DFT results

Crystal, Symmetry, Case, Theory, Remark, Result
CaTe2O5, P21/c, "Ni on Te's site, site 4e at 0.35 0.14 0.49", r²SCAN with HSE06 band edges, -, FWHM at room temperature of the luminescence from hole capture by a centre of charge -2 0.63 eV
ferroelectric lithium metaniobate, "R3c, No. 161", Ce_Li defect, HSE06, further charges may be stable, FWHM at room temperature of the luminescence from hole capture by a centre of charge +2 0.65 eV